First-principles data

Y-Cu-In-Ga compound Y2Cu3InGa4 in P-4m2; r²SCAN; reflectivity for light of wavelength 450 nm: 49 %; reflectivity for light of wavelength 550 nm: 52 %; reflectivity for light of wavelength 633 nm: 50 %; reflectivity for light of wavelength 650 nm: 50 %
Ag-Ga-Sn compound AgGa2Sn in C2/c; r²SCAN; per-atom electron population of the occupied Sn(5s) states: 1.6; centre of gravity of the occupied Sn 5s states with respect to the Fermi energy: -6.66 eV; per-atom electron population of the occupied Sn(5p) states: 2.4; centre of gravity of the occupied Sn 5p states with respect to the Fermi energy: -3.17 eV
yttrium zinc antimonide Y5Zn2Sb in I4/mcm; r²SCAN; absorption cross section per unit volume of a small sphere in water from 400 to 700 nm: 24 μm²/μm³; absorption cross section per unit volume of a small sphere in water from 700 to 1350 nm: 6.2 μm²/μm³
V-Au-Al compound V2AuAl in I4/mmm; r²SCAN; Drude plasma frequency: 4.07 eV; Fermi-surface rms average of vF: 4.33 ×10⁵ m/s; ρ0 × λ: 14.2 ×10⁻¹⁶ Ω m²; minimum plasma frequency: 3.66 eV; largest principal plasma frequency: 4.26 eV; resistivity × MFP along the best axis: 12.5 ×10⁻¹⁶ Ω m²
Zr2ON2 in P1; r²SCAN; stiffness matrix element C24: -0.1 GPa; stiffness matrix element C25: 0.8 GPa; stiffness matrix element C26: -6.4 GPa; stiffness matrix element C34: -0.8 GPa; stiffness matrix element C35: -0.6 GPa; stiffness matrix element C36: 5.7 GPa
barium iridium niobium oxide Ba4Ir3NbO12 in R-3m; r²SCAN; bulk modulus B0: 146 GPa
cesium palladium chloride Cs2PdCl4 in P4/mmm; r²SCAN+rVV10; minimum palladium–chlorine bond distance d_min: 2.32 Å; minimum cesium–chlorine bond distance d_min: 3.50 Å
Cs2PdH2 in I4/mmm; HSE; theoretical VBM–CBM gap: 2.06 eV
platinum sulfide PtS2 in Pbca; r²SCAN+rVV10; dNN(S–S): 2.13 Å; minimum platinum–sulfur bond distance d_min: 2.30 Å
C11H8O3 in P-1; HSE; theoretical VBM–CBM gap: 3.75 eV
Cu-Ag-Ga compound Cu2AgGa8 in C2/m; r²SCAN; average volume per atom: 17.4 Å³ per atom
potassium thallium scandium oxide K3TlSc2O6 in C2/m; r²SCAN; theoretical minimum vertical band gap in the presence of SOC: 2.90 eV